DFT results

r²SCAN+D3(BJ) predicts that Cd2HgO3 (space group Cc) has a theoretical electronic band gap of 0.77 eV. rVV10 gives Pb on the In site in In2Bi2Te5 (indium bismuth telluride) (space group P-3m1) (1 out of 8) (remark: doubtful) a density of states N(E) averaged over approximately EF ± 0.4 eV of 0.394 states/eV per atom. LDA gives a film with its surfaces parallel to the (0001) planes of V (vanadium) (slab thickness of about 11 Å) a density of states N(E) averaged over approximately EF ± 0.2 eV of 1.551 states/eV per atom. PBEsol gives PbO2 (lead(IV) oxide) (space group Pnnm) a ΔEf of -0.88 eV per atom. In the lab, PbO2 (tetragonal, P42/mnm) shows a formation enthalpy of -277.4 kJ/mol (298 K).